1. CuAl2 (copper dialuminide) in I4/mcm, #140, unsupported 1.84-nm-thick nanosheet with (110) faces, made, 17-layer slab, Al-terminated on both sides, outermost Al–Al interlayer spacing 1.35 Å before relaxation, ordered O adlayer on the top surface at 4.9 atoms/nm², transport along [001] at 300 K: RPBE on rescaled r2SCAN geometries (remark: not checked against measurements) G_ball/W (ΔE_F = -0.2 eV) 15.6 G₀/nm, G_ball/W (ΔE_F = -0.1 eV) 14.6 G₀/nm, G_ball/W (ΔE_F = +0.1 eV) 15.3 G₀/nm, G_ball/W (ΔE_F = +0.2 eV) 15.3 G₀/nm
2. RuAl in Pm-3m, free-standing 0.78 nm thick (111) film, 9 atomic layers, both faces Al-terminated, with 6.5 H atoms/nm² adsorbed in an ordered layer on the top face, 300 K, current along [1-21]: RPBE on rescaled r2SCAN geometries (remark: not checked against measurements) G_ball/W (ΔE_F = -0.2 eV) 6.72 G₀/nm, G_ball/W (ΔE_F = -0.1 eV) 6.64 G₀/nm, G_ball/W (ΔE_F = +0.1 eV) 5.99 G₀/nm, G_ball/W (ΔE_F = +0.2 eV) 6.34 G₀/nm
3. NiAl (nickel monoaluminide) in Pm-3m, #221, unsupported 4.05-nm-thick nanosheet with (110) faces, made, 20 ML, T = 300 K, I ∥ [1-10]: PBEsol on rescaled r2SCAN geometries (remark: not checked against measurements) ballistic conductance per unit width 46.9 G₀/nm, conductance per unit cross-section in the ballistic limit 0.898 ×10¹⁵ S/m², ratio of ballistic conductance per cross-sectional area to that of the bulk 0.871, conductivity relative to bulk at the same constant relaxation time 0.787
4. RhAl (rhodium aluminide) in Pm-3m, #221, unsupported 1.05-nm-thick nanosheet with (110) faces, made, 5 atomic layers thick, top surface covered by an ordered chlorine overlayer at 8 atoms nm⁻², T = 300 K, current ∥ [1-10]: RPBE on rescaled r2SCAN geometries (remark: not checked against measurements; the adsorbed atoms are so close that they probably repel and overlap) G_ball/W (ΔE_F = -0.2 eV) 5.17 G₀/nm, G_ball/W (ΔE_F = -0.1 eV) 5.08 G₀/nm, G_ball/W (ΔE_F = +0.1 eV) 4.47 G₀/nm, G_ball/W (ΔE_F = +0.2 eV) 4.31 G₀/nm
5. Al (aluminum) in Fm-3m, #225, unsupported 2.99-nm-thick nanosheet with (100) faces, made, 15 ML, T = 300 K, I ∥ [001]: PBEsol on rescaled r2SCAN geometries (remark: not checked against measurements) G_ball/W (ΔE_F = -0.2 eV) 53.0 G₀/nm, G_ball/W (ΔE_F = -0.1 eV) 53.7 G₀/nm, G_ball/W (ΔE_F = +0.1 eV) 55.5 G₀/nm, G_ball/W (ΔE_F = +0.2 eV) 56.9 G₀/nm
6. NiSi (nickel monosilicide) in Pnma, #62, unsupported 3.07-nm-thick nanosheet with (100) faces, made, [001] transport at 300 K, 48 atomic layers, two Si-terminated surfaces with an as-cut outer Si–Ni interlayer distance of 0.87 Å: r²SCAN (remark: not checked against measurements) G_ball/W (ΔE_F = -0.2 eV) 14.2 G₀/nm, G_ball/W (ΔE_F = -0.1 eV) 15.4 G₀/nm, G_ball/W (ΔE_F = +0.1 eV) 16.2 G₀/nm, G_ball/W (ΔE_F = +0.2 eV) 16.5 G₀/nm
7. Ir (iridium) in Fm-3m, #225, unsupported 1.77-nm-thick nanosheet with (110) faces, made, 13 ML, T = 300 K, I ∥ [1-10]: r²SCAN (remark: not checked against measurements) G_ball/W (ΔE_F = -0.2 eV) 33.9 G₀/nm, G_ball/W (ΔE_F = -0.1 eV) 33.5 G₀/nm, G_ball/W (ΔE_F = +0.1 eV) 34.8 G₀/nm, G_ball/W (ΔE_F = +0.2 eV) 36.5 G₀/nm
8. Mo (molybdenum) in Im-3m, #229, unsupported 1.82-nm-thick nanosheet with (111) faces, made, 20 ML, T = 300 K, I ∥ [1-21]: RPBE on rescaled r2SCAN geometries (remark: not checked against measurements) G_ball/W (ΔE_F = -0.2 eV) 12.6 G₀/nm, G_ball/W (ΔE_F = -0.1 eV) 9.85 G₀/nm, G_ball/W (ΔE_F = +0.1 eV) 10.0 G₀/nm, G_ball/W (ΔE_F = +0.2 eV) 11.8 G₀/nm
9. Rh in Fm-3m, free-standing 0.76 nm thick (100) film, 4 atomic layers, with 6.9 Cl atoms/nm² adsorbed in an ordered layer on the top face, 300 K, current along [001]: PBEsol on rescaled r2SCAN geometries (remark: not checked against measurements) G_ball/W (ΔE_F = -0.2 eV) 17.1 G₀/nm, G_ball/W (ΔE_F = -0.1 eV) 16.2 G₀/nm, G_ball/W (ΔE_F = +0.1 eV) 13.5 G₀/nm, G_ball/W (ΔE_F = +0.2 eV) 13.3 G₀/nm
10. Os in P63/mmc, free-standing 0.43 nm thick (0001) film, 2 atomic layers, 300 K, current along [11-20]: PBEsol + non-self-consistent spin-orbit coupling on rescaled r2SCAN geometries (remark: not checked against measurements) ballistic conductance per unit width 8.60 G₀/nm, conductance per unit cross-section in the ballistic limit 1.55 ×10¹⁵ S/m², ratio of ballistic conductance per cross-sectional area to that of the bulk 1.37, conductivity relative to bulk at the same constant relaxation time 1.07
11. NiSi2 in Fm-3m, free-standing 1.26 nm thick (100) film, 9 atomic layers, both faces Si-terminated, 300 K, current along [001]: RPBE on rescaled r2SCAN geometries (remark: not checked against measurements) ballistic conductance per unit width 12.9 G₀/nm, conductance per unit cross-section in the ballistic limit 0.781 ×10¹⁵ S/m², ratio of ballistic conductance per cross-sectional area to that of the bulk 1.37, conductivity relative to bulk at the same constant relaxation time 1.33
12. TiN (titanium nitride) in Fm-3m, #225, unsupported 3.06-nm-thick nanosheet with (111) faces, made, 25 atomic layers, Ti-terminated on both sides, T = 300 K, transport along [1-21]: RPBE on rescaled r2SCAN geometries (remark: not checked against measurements) ballistic conductance per unit width 27.2 G₀/nm, conductance per unit cross-section in the ballistic limit 0.683 ×10¹⁵ S/m², ratio of ballistic conductance per cross-sectional area to that of the bulk 0.543, conductivity relative to bulk at the same constant relaxation time 0.354, majority-spin ballistic conductance fraction G_maj/(G_maj + G_min) 48 %
13. CoAl (cobalt aluminide) in Pm-3m, #221, unsupported 0.8-nm-thick nanosheet with (110) faces, made, 4 atomic layers thick, top surface covered by an ordered chlorine overlayer at 8.9 atoms nm⁻², T = 300 K, current ∥ [1-10]: r2SCAN on rescaled PBEsol geometries (remark: not checked against measurements; the adsorbed atoms are so close that they probably repel and overlap) G_ball/W (ΔE_F = -0.2 eV) 4.72 G₀/nm, G_ball/W (ΔE_F = -0.1 eV) 4.53 G₀/nm, G_ball/W (ΔE_F = +0.1 eV) 3.49 G₀/nm, G_ball/W (ΔE_F = +0.2 eV) 2.93 G₀/nm
14. MoP (molybdenum phosphide) in P-6m2, #187, unsupported 1.68-nm-thick nanosheet with (10-10) faces, made, 12 atomic layers thick, inequivalent surfaces, P termination on top, current in the [0001] direction at 300 K: r²SCAN (remark: not checked against measurements) G_ball/W (ΔE_F = -0.2 eV) 12.6 G₀/nm, G_ball/W (ΔE_F = -0.1 eV) 12.4 G₀/nm, G_ball/W (ΔE_F = +0.1 eV) 11.1 G₀/nm, G_ball/W (ΔE_F = +0.2 eV) 11.1 G₀/nm
15. TiSi2 (titanium disilicide) in Fddd, #70, unsupported 0.21-nm-thick nanosheet with (001) faces, made, number of atomic layers = 1, temperature 300 K, transport direction [1-10], indexed with a as the smallest lattice constant and c as the largest: RPBE on rescaled r2SCAN geometries (remark: not checked against measurements) ballistic conductance per unit width 2.85 G₀/nm, conductance per unit cross-section in the ballistic limit 1.02 ×10¹⁵ S/m², ratio of ballistic conductance per cross-sectional area to that of the bulk 1.67, conductivity relative to bulk at the same constant relaxation time 1.50, majority-spin ballistic conductance fraction G_maj/(G_maj + G_min) 39 %
16. Cu in Fm-3m, free-standing 3.1 nm thick (111) film, 15 atomic layers, with 9 F atoms/nm² adsorbed in an ordered layer on the top face, 300 K, current along [10-1]: PBEsol on rescaled r2SCAN geometries (remark: not checked against measurements) G_ball/W (ΔE_F = -0.2 eV) 35.1 G₀/nm, G_ball/W (ΔE_F = -0.1 eV) 35.7 G₀/nm, G_ball/W (ΔE_F = +0.1 eV) 35.7 G₀/nm, G_ball/W (ΔE_F = +0.2 eV) 36.0 G₀/nm
17. Al3Sc (scandium trialuminide) in Pm-3m, #221, unsupported 2.36-nm-thick nanosheet with (111) faces, made, 10 ML, T = 300 K, I ∥ [10-1]: r²SCAN (remark: not checked against measurements) ballistic conductance per unit width 12.1 G₀/nm, conductance per unit cross-section in the ballistic limit 0.397 ×10¹⁵ S/m², ratio of ballistic conductance per cross-sectional area to that of the bulk 0.696, conductivity relative to bulk at the same constant relaxation time 0.427
18. IrSi (iridium monosilicide) in Pnma, #62, unsupported 0.83-nm-thick nanosheet with (100) faces, made, [001] transport at 300 K, 9 atomic layers, two Si-terminated surfaces with an as-cut outer Si–Ir interlayer distance of 1.00 Å: PBEsol + non-self-consistent spin-orbit coupling on rescaled r2SCAN geometries (remark: not checked against measurements) G_ball/W (ΔE_F = -0.2 eV) 5.55 G₀/nm, G_ball/W (ΔE_F = -0.1 eV) 6.08 G₀/nm, G_ball/W (ΔE_F = +0.1 eV) 5.93 G₀/nm, G_ball/W (ΔE_F = +0.2 eV) 5.80 G₀/nm
19. Nb in Im-3m, free-standing 0.67 nm thick (111) film, 7 atomic layers, 300 K, current along [10-1]: PBEsol + non-self-consistent spin-orbit coupling on rescaled r2SCAN geometries (remark: not checked against measurements; functionals differ widely on its moments) ballistic conductance per unit width 6.03 G₀/nm, conductance per unit cross-section in the ballistic limit 0.704 ×10¹⁵ S/m², ratio of ballistic conductance per cross-sectional area to that of the bulk 0.368, conductivity relative to bulk at the same constant relaxation time 0.207
20. TaP in I41md, free-standing 0.57 nm thick (001) film, 4 atomic layers, unlike faces with the top one Ta-terminated, 300 K, current along the more conductive in-plane <100> axis: RPBE on rescaled r2SCAN geometries (remark: not checked against measurements; functionals differ widely on its moments) G_ball/W (ΔE_F = -0.2 eV) 5.28 G₀/nm, G_ball/W (ΔE_F = -0.1 eV) 5.05 G₀/nm, G_ball/W (ΔE_F = +0.1 eV) 4.23 G₀/nm, G_ball/W (ΔE_F = +0.2 eV) 3.24 G₀/nm
21. CoSi (cobalt monosilicide) in P2_13, #198, unsupported 1.31-nm-thick nanosheet with (100) faces, made, 24 atomic planes, Co/Si-terminated top and bottom, each cut 0.87 Å above the next Co/Si plane, 300 K, J ∥ higher-σ in-plane <100> axis: PBEsol on rescaled r2SCAN geometries (remark: not checked against measurements; functionals differ widely on its moments) ballistic conductance per unit width 4.85 G₀/nm, conductance per unit cross-section in the ballistic limit 0.286 ×10¹⁵ S/m², ratio of ballistic conductance per cross-sectional area to that of the bulk 3.78, conductivity relative to bulk at the same constant relaxation time 3.18
22. Ag (silver) in Fm-3m, #225, unsupported 2.37-nm-thick nanosheet with (111) faces, made, 10 ML, T = 300 K, I ∥ [10-1]: PBEsol on rescaled r2SCAN geometries (remark: not checked against measurements) ballistic conductance per unit width 27.7 G₀/nm, conductance per unit cross-section in the ballistic limit 0.917 ×10¹⁵ S/m², ratio of ballistic conductance per cross-sectional area to that of the bulk 0.992, conductivity relative to bulk at the same constant relaxation time 0.945
23. Ru (ruthenium) in P6_3/mmc, #194, unsupported 1.07-nm-thick nanosheet with (0001) faces, made, 5 atomic layers thick, top surface covered by an ordered nitrogen overlayer at 7.9 atoms nm⁻², T = 300 K, current ∥ [1-100]: r²SCAN (remark: not checked against measurements) ballistic conductance per unit width 18.6 G₀/nm, conductance per unit cross-section in the ballistic limit 1.35 ×10¹⁵ S/m², ratio of ballistic conductance per cross-sectional area to that of the bulk 0.959, conductivity relative to bulk at the same constant relaxation time 0.648, ballistic conductance ratio G/G_clean (same crystallographic direction) 0.777
24. WSi2 in I4/mmm, free-standing 1.82 nm thick (110) film, 8 atomic layers, 300 K, current along [1-10]: PBEsol + non-self-consistent spin-orbit coupling on rescaled r2SCAN geometries (remark: not checked against measurements) G_ball/W (ΔE_F = -0.2 eV) 8.37 G₀/nm, G_ball/W (ΔE_F = -0.1 eV) 7.98 G₀/nm, G_ball/W (ΔE_F = +0.1 eV) 8.56 G₀/nm, G_ball/W (ΔE_F = +0.2 eV) 8.29 G₀/nm
25. IrAl in Pm-3m, #221, unsupported 1.82-nm-thick nanosheet with (111) faces, made, 21 atomic layers, Al-terminated on both sides, T = 300 K, transport along [1-21]: r²SCAN (remark: not checked against measurements) ballistic conductance per unit width 8.89 G₀/nm, conductance per unit cross-section in the ballistic limit 0.380 ×10¹⁵ S/m², ratio of ballistic conductance per cross-sectional area to that of the bulk 1.23, conductivity relative to bulk at the same constant relaxation time 1.01
26. TaAs (tantalum arsenide) in I4_1md, #109, unsupported 0.45-nm-thick nanosheet with (112) faces, made, 4 atomic layers thick, inequivalent surfaces, Ta termination on top, current in the [11-1] direction at 300 K: PBEsol + non-self-consistent spin-orbit coupling on rescaled r2SCAN geometries (remark: not checked against measurements; very sensitive to the Fermi level) ballistic conductance per unit width 0.266 G₀/nm, conductance per unit cross-section in the ballistic limit 0.0461 ×10¹⁵ S/m², ratio of ballistic conductance per cross-sectional area to that of the bulk 1.99, conductivity relative to bulk at the same constant relaxation time 1.50
27. Ta (tantalum) in Im-3m, #229, unsupported 1.16-nm-thick nanosheet with (100) faces, made, 7 ML, T = 300 K, I ∥ [011]: PBEsol on rescaled r2SCAN geometries (remark: not checked against measurements) ballistic conductance per unit width 16.0 G₀/nm, conductance per unit cross-section in the ballistic limit 1.08 ×10¹⁵ S/m², ratio of ballistic conductance per cross-sectional area to that of the bulk 0.601, conductivity relative to bulk at the same constant relaxation time 0.467
28. NbAs (niobium arsenide) in I4_1md, #109, unsupported 1.21-nm-thick nanosheet with (100) faces, made, 7 ML, T = 300 K, I ∥ [001]: PBEsol + non-self-consistent spin-orbit coupling on rescaled r2SCAN geometries (remark: not checked against measurements; functionals differ widely on its moments) G_ball/W (ΔE_F = -0.2 eV) 2.28 G₀/nm, G_ball/W (ΔE_F = -0.1 eV) 2.50 G₀/nm, G_ball/W (ΔE_F = +0.1 eV) 1.50 G₀/nm, G_ball/W (ΔE_F = +0.2 eV) 2.13 G₀/nm
29. W (tungsten) in Im-3m, #229, unsupported 0.67-nm-thick nanosheet with (110) faces, made, 3 atomic layers thick, top surface covered by an ordered chlorine overlayer at 7 atoms nm⁻², T = 300 K, current ∥ [001]: PBEsol on rescaled r2SCAN geometries (remark: not checked against measurements; the adsorbed atoms are so close that they probably repel and overlap) G_ball/W (ΔE_F = -0.2 eV) 8.51 G₀/nm, G_ball/W (ΔE_F = -0.1 eV) 8.22 G₀/nm, G_ball/W (ΔE_F = +0.1 eV) 8.49 G₀/nm, G_ball/W (ΔE_F = +0.2 eV) 8.23 G₀/nm
30. Au (gold) in Fm-3m, #225, unsupported 0.48-nm-thick nanosheet with (111) faces, made, 2 ML, T = 300 K, I ∥ [10-1]: r²SCAN (remark: not checked against measurements) G_ball/W (ΔE_F = -0.2 eV) 5.70 G₀/nm, G_ball/W (ΔE_F = -0.1 eV) 5.99 G₀/nm, G_ball/W (ΔE_F = +0.1 eV) 6.16 G₀/nm, G_ball/W (ΔE_F = +0.2 eV) 5.95 G₀/nm
31. Ni2Si (dinickel silicide) in Pnma, #62, unsupported 0.18-nm-thick nanosheet with (010) faces, made, 1-atomic-layer slab, [001] transport direction, 300 K: PBEsol on rescaled r2SCAN geometries (remark: not checked against measurements) G_ball/W (ΔE_F = -0.2 eV) 1.97 G₀/nm, G_ball/W (ΔE_F = -0.1 eV) 2.48 G₀/nm, G_ball/W (ΔE_F = +0.1 eV) 3.15 G₀/nm, G_ball/W (ΔE_F = +0.2 eV) 3.30 G₀/nm
32. TaN (tantalum nitride) in P-6m2, #187, unsupported 1.01-nm-thick nanosheet with (0001) faces, made, 7 atomic layers, Ta-terminated on both sides, T = 300 K, transport along [1-100]: PBEsol on rescaled r2SCAN geometries (remark: not checked against measurements; functionals differ widely on its moments) ballistic conductance per unit width 8.61 G₀/nm, conductance per unit cross-section in the ballistic limit 0.664 ×10¹⁵ S/m², ratio of ballistic conductance per cross-sectional area to that of the bulk 14.3, conductivity relative to bulk at the same constant relaxation time 13.3